compound & case & functional & remark & result \\
\hline
W(110) with 3.5×10¹⁴ Cl/cm² on its terrace & etch step *WCl + *Cl → WCl2(g) (the W is an adatom, and takes Cl from the terrace), 1.13 nm² slab cell & r2SCAN+rVV10 & not checked against measurements & reaction energy (to the adsorbed products, before desorption) 0.01 eV \\
clean Mo(110) surface & reaction MoCl5 → MoCl4* + Cl* at a full inhibitor layer of pyrrole (bound by pyrrole → C4H4N* + ½ H2; 4.6 per nm²), less one molecule per cell,, in-plane cell area 1.54 nm² & optB88-vdW//r2SCAN+rVV10 & not checked against measurements; other bonds change too; the inhibitors move aside, over an unknown barrier & reaction energy (from the separated reactants to the adsorbed products) -3.18 eV \\
the reaction RhH* → Rh* + H* on Rh(111) & - & rev-vdW-DF2 & this method puts whole depositions too far uphill & reaction energy (each species adsorbed separately) 0.03 eV \\
the reaction CHNC* → CH* + CN* on Si-terminated IrSi(011) (axes b < a < c) & - & r2SCAN+rVV10//rev-vdW-DF2 & not checked against measurements & reaction energy (each species adsorbed separately) 0.38 eV \\
loss of one Cl atom from adsorbed AlH$_{2}$Cl to the surface, forming AlH$_{2}$* and Cl*, on Al-terminated Al$_{3}$Ta(110) & - & RPBE//rev-vdW-DF2 & this method puts whole depositions too far uphill & reaction energy (each species adsorbed separately) 0.56 eV \\
splitting of chemisorbed SiClN(CH$_{3}$)$_{2}$ into adsorbed SiN(CH$_{3}$)$_{2}$ and a chlorine adatom on Si-terminated C54-type TiSi$_{2}$(111) & - & rev-vdW-DF2 & not checked against measurements & reaction energy (each species adsorbed separately) 0.33 eV \\
dissociation of SiH$_{2}$I* into SiH$_{2}$* and I* on Si-terminated hexagonal MoSi$_{2}$(10$\bar{1}$1) & - & RPBE//rev-vdW-DF2 & not checked against measurements; the surface itself rearranges & reaction energy (each species adsorbed separately) -0.51 eV \\
surface reaction SiF$_{2}$N(CH$_{3}$)$_{2}$* → SiFN(CH$_{3}$)$_{2}$* + F* on the Si-terminated MnP-type RhSi(011) surface (axes b < a < c) & - & optB88-vdW//rev-vdW-DF2 & not checked against measurements & reaction energy (each species adsorbed separately) -0.08 eV \\
CHCN(ads) → CH(ads) + CN(ads) on Ni(111) & - & rev-vdW-DF2 & not checked against measurements & reaction energy (each species adsorbed separately) -0.26 eV \\
CCCCC* dissociation into CCCC* and C* on Ru(0001) & - & RPBE//rev-vdW-DF2 & not checked against measurements & reaction energy (each species adsorbed separately) -0.19 eV \\
the reaction CHNH* → CH* + NH* on N/Ti-terminated TiN(100) & - & rev-vdW-DF2 & not checked against measurements & reaction energy (each species adsorbed separately) 1.20 eV \\
Cu$_{2}$O(100) with a bridging OH density of 5.6 nm⁻², as a model of the native oxide on Cu & reaction HfI4 → HfI3* + I* (with one of the surface's OH pulled off it and onto the Hf in the product's settled form), in-plane cell area 1.43 nm² & r2SCAN+rVV10 & not checked against measurements & reaction energy (from the separated reactants to the adsorbed products, with the surface annealed) -2.87 eV \\